Computed values

DFT (PBEsol) run on Rb2NaAgTi2O6 (space group C2, no. 5) finished: average electron effective mass = 0.91 m₀